Simulation summary

With DFT-PBE, we obtain for a (0001) slab of D019 Al$_{3}$Y (4.6 Å thin film) a work function of 3.31 eV.
With HSE06@PBE, we obtain for HfZrO4 (I41/a) a calculated band gap of 6.28 eV.
Calculations on a (001) slab of monoclinic Cr$_{3}$S$_{4}$ (10.8 Å thin film) with PW91 yield a work function of 5.06 eV.
Calculations on ordered Hf$_{0.125}$Zr$_{0.875}$N (#12) with PET-OMat-S (machine-learned potential) yield an energy of formation of -1.82 eV/atom.
With HSE06@PBE, we obtain for the (110) surface of LiZnN (F-43m) (6.9 Å film) an ionization energy of 3.82 eV.
Calculations on the (010) surface of Al2O3 (Pbcn) (9.6 Å film) with PBE+D3(BJ) yield an electron affinity of 3.80 eV. In the lab, Al2O3 (phase not stated) shows an electron affinity of 1.35 eV.
Calculations on Ti4CN3 (Pm-3m) with DFT-PBEsol yield a lattice constant a of 4.226 Å.
Calculations on a nanosheet of Ga4TeSeS2 with DFT (LDA) yield an electron affinity of 4.19 eV.